DFT results

We ran PET-MAD-S 1.6 (machine-learned potential) on tetragonal In4SbTe3 [I4/mmm, #139] and found that its formation energy is -0.34 eV per atom. We ran MACE-MPA-0 (machine-learned potential) on orthorhombic CrMn2C [Cmcm, #63] and found that its formation energy is -0.11 eV per atom. We ran LDA on a two-dimensional crystal of monoclinic HfTe5 [Cm, #8] (layer count 1) and found that its formation energy is -0.35 eV per atom. We ran PBEsol on cubic ordered NpAs0.25P0.75 [Im-3m, #229] and found that its formation energy is -0.49 eV per atom.